DFT results

An In atom (bonded to 5 O; 3.52 Å from the defect) at an O vacancy holding one H (charge +1; as H on metal; the missing O was bonded to 2 In and 1 Ga; nearest metals Ga at 1.9 Å, In at 2.1 Å, In at 2.5 Å, Ga at 3.5 Å and In at 3.5 Å) in amorphous InGaZnO4 cooled from the melt at 270 K/ps was studied in LAK on r²SCAN geometries (remark: such values missed their lab check, which had only other elements; a learned potential made the glass; the sign means little, as η is near 1), where its ¹¹⁵In C_Q equals 178 MHz.